Formula  Space group  System  Theory  Remark  Result
Rh(111) slab, initially bare, with F surface coverage of 24.1 atoms per square nanometre  -  surface area of 0.75 nm² per cell  r²SCAN+rVV10  a rebuilt layer, which a real surface needn't reach; r2SCAN+rVV10's magnetism here may be an artefact  mean Bader charge of lifted surface Rh bonded to 6 F from the added atoms, before modification -0.05 e; final mean Bader charge on lifted surface Rh with 6 bonds to added F 1.73 e; mean length before the modification step of the back bonds to rhodium that remain intact, at a lifted surface rhodium atom bonded to 6 of the added fluorine atoms 2.679 Å; mean Rh–Rh back-bond length after modification (intact bonds, lifted surface Rh bound to 6 added F) 3.125 Å
surface step NH3* + F* → NH2* + HF* on an Ir(211) slab carrying 12.8 preadsorbed F atoms per nm²  -  in-plane cell area 1.09 nm²  harmonic transition-state theory on r²SCAN+rVV10//rev-vdW-DF2  the same calculation in rev-vdW-DF2 missed its lab check on clean surfaces' barriers; the layer rearranges into a higher form than its reference, and a lower one may exist; an adsorbed state may be short-lived  base-10 logarithm of the per-site reverse rate constant in s⁻¹ at 300 °C and unit coverages 3.1
wurtzite gallium mononitride  -  Zn_Ga-Sc_Ga associate, charge -1, atom: Zn with 4 N at 2.02 Å, part of the defect  HSE06 ΔSCF on r²SCAN geometries  such values missed their lab check, which had only other elements  Zn 2p core-level binding energy shift relative to substitutional Zn on the Ga site in charge state -1 0.05 eV
elemental ruthenium (Ru)  P63/mmc  C-O pair (interstitial C and interstitial O), pair at 2.19 Å in a cell of 96 lattice sites, bridged by 3 host atoms, 6 Ru in the first shell of C, 4 in that of O  PBEsol on rescaled r²SCAN geometries  not checked against measurements; may not be converged with the cell's size  E_bind (> 0 attractive, < 0 repulsive) -1.509 eV
reactant complex of the gas-phase ligand exchange MoH2(EtCp)2 + AlCl3 → MoH(EtCp)2Cl + AlHCl2  -  singlet state  ωB97X-D3(BJ)  -  Mo-H bond length (bond that breaks during the reaction) 1.68 Å; Mo-H MBO (bond broken on reaction) 0.71; Al-Cl bond length (bond that breaks during the reaction) 2.16 Å; Al-Cl MBO (bond broken on reaction) 1.04; r(Mo–Cl) for the bond made in the reaction 4.03 Å; MBO of the Mo–Cl bond that forms in the reaction 0.00
zinc-blende indium monophosphide  F-43m  V_P-Cd_In associate, in the q = 0 charge state  r2SCAN  such values missed their lab check, which had only other elements; one k-point can split like atoms by about 0.3 eV  In 3d core-electron binding energy shift ΔCEBE referenced to defect-free bulk (initial-state model, mean of 2 atoms at a distance of 3.0 Å from the defect centre) 0.44 eV; initial-state ΔE_B(P 2p), defective minus perfect crystal, for a single atom 3.1 Å from the defect centre (lower signed value of 2 site types there) -0.23 eV; average initial-state P 2p core-level shift (CLS, binding-energy scale) from pristine bulk for 2 atoms in the shell 3.1 Å from the defect center, higher in value of the shell's 2 environments -0.17 eV; In 3d XPS binding energy shift from the pristine host (initial-state approximation, one atom 3.7 Å away from the defect center) 0.74 eV; P 2p core-electron binding energy shift ΔCEBE referenced to defect-free bulk (initial-state model, mean of 2 atoms at a distance of 4.2 Å from the defect centre) 0.10 eV; P 2p core-electron binding energy shift ΔCEBE referenced to defect-free bulk (initial-state model, mean of 2 atoms at a distance of 4.3 Å from the defect centre) -0.08 eV
amorphous In-Ga-O with In:Ga = 1:5  -  O atom (of a hydroxyl; neighbours Ga at 1.96 Å (which has 5 O), In at 2.13 Å (6 O); H at 0.989 Å; 0.99 Å from the defect) at interstitial H (charge +1; as a hydroxyl; nearest metals Ga at 2.5 Å, Ga at 2.6 Å, In at 2.7 Å, Ga at 3.2 Å and Ga at 3.4 Å)  r²SCAN with half a core hole  such values missed their lab check; a learned potential made the glass; includes a lasting rearrangement of the glass  shift in the O K-edge absorption threshold with respect to the same atom without the defect 0.94 eV; O K-edge XAS spectral centroid relative to that of the same atom in the absence of the defect 1.36 eV
amorphous InGaZnO_x (In/Ga/Zn molar ratio 1/2/1)  -  O atom (neighbours Ga at 1.87 Å (which has 4 O), Zn at 2.08 Å (4 O), In at 2.18 Å (6 O), In at 2.40 Å (6 O); 2.6 Å from the defect) at an O vacancy (charge +2; the missing O was bonded to 1 In and 2 Ga; nearest metals In at 2.4 Å, Ga at 2.4 Å, Zn at 2.7 Å, Zn at 2.8 Å and Zn at 3.0 Å), broadening of 1 eV, energy axis shifted so the ZnO peak matches experiment  r²SCAN with a full core hole  not checked against measurements; a learned potential made the glass  O K-edge σ_abs at peak 1 of 2 1.21 Mb; cross section at the 2nd of 2 maxima in the O K-edge NEXAFS 0.93 Mb